{"compound": "Rh11Ni23Ca4", "space_group": "P-3m1, no. 164", "method": "a learned potential, on a structure that the potential relaxed and DFT didn't", "volume by a learned potential, on a structure that it relaxed and DFT didn't [Å³ per atom]": 13.64, "formation energy by a learned potential, on a structure that it relaxed and DFT didn't [eV per atom]": 0.014, "energy above rivals by a learned potential, on a structure that it relaxed and DFT didn't [meV per atom]": 126}
{"compound": "(210)-oriented GaInPd surface", "space_group": "F-43m, no. 216", "method": "r2SCAN", "surface energy [J/m2]": 0.95}
{"compound": "(010)-oriented Ga7Ru8V7 surface", "space_group": "Cmmm, no. 65", "method": "LDA", "surface energy [J/m2]": 0.88}
{"compound": "V4HfLu3O12", "space_group": "P2_1/m, no. 11", "method": "r2SCAN", "bulk modulus [GPa]": 199}
{"compound": "Ga2Cu2Ca5As4S2", "space_group": "P6_3mc, no. 186", "method": "r²SCAN+rVV10", "bulk modulus [GPa]": 67}
{"compound": "(101)-oriented VTiSb4 surface", "space_group": "P4/mcc, no. 124", "method": "r2SCAN", "surface energy [J/m2]": 0.75}
{"compound": "PtBi2O4", "space_group": "P4/ncc, no. 130", "method": "r2SCAN", "net magnetic moment [μB/atom]": 0.00}
{"compound": "HfGe2O6", "space_group": "P-31m, no. 162", "method": "HSE06", "calculated band gap [eV]": 5.84}
{"compound": "Pa2GeO6", "space_group": "Cc", "method": "r²SCAN+rVV10", "net magnetic moment [μB/atom]": 0.00}
{"compound": "PdRuSbTe3", "space_group": "P21", "system": "(001) surface, slab: large", "method": "r2SCAN", "adsorption energy of OH by r2SCAN [eV]": 0.62, "adsorption energy of OOH by r2SCAN [eV]": 3.69, "adsorption energy of OH less that of OOH by r2SCAN [eV]": -3.07}
{"compound": "SnV2I6", "space_group": "P-31m", "method": "r²SCAN+rVV10", "net magnetic moment [μB/atom]": 0.00}
{"compound": "RaZn3O4", "space_group": "P3121", "system": "(10-10) surface", "method": "r²SCAN+rVV10", "semilocal ionisation energy [eV]": 4.46, "semilocal electron affinity [eV]": 2.80}
{"compound": "Mo2W3O15", "space_group": "Pnma, no. 62", "method": "r²SCAN+U+rVV10", "calculated least direct gap [eV]": 1.96}
{"compound": "Ac3Ba2As2S3", "space_group": "I4/mmm, no. 139", "method": "r2SCAN", "formation energy [eV/atom]": -2.14}
{"compound": "Ir2Sc3Si3", "space_group": "Cmcm, no. 63", "method": "r2SCAN", "volume [Å³/atom]": 16.7}
{"compound": "Mg31LiO32", "space_group": "Pm-3m, no. 221", "method": "r2SCAN", "shear modulus [GPa]": 119, "Young's modulus [GPa]": 287}